Simulation summary

Formula; Case; Method; Equilibrium length of the newly formed Cl-Zr bond in the optimized product structure [angstrom]
β-ZrF4(-111); ligand transfer F* + AlCl2(CH3) → Cl* + AlFCl(CH3), which hands Cl to a top Zr atom (originally bonded to 6 F), 1.80 nm² cell; r2SCAN+rVV10; 2.33